[r2SCAN] monoclinic gold monoselenide [#15]: bare plasma frequency ωpl = 4.80 eV, root-mean-square Fermi velocity = 8.95 ×10⁵ m/s, ρ·λ = 20.0 ×10⁻¹⁶ Ω m², lowest free-carrier plasma energy = 2.01 eV, plasma frequency along the direction where it is highest = 7.74 eV, ρ0λ along the best axis = 7.98 ×10⁻¹⁶ Ω m²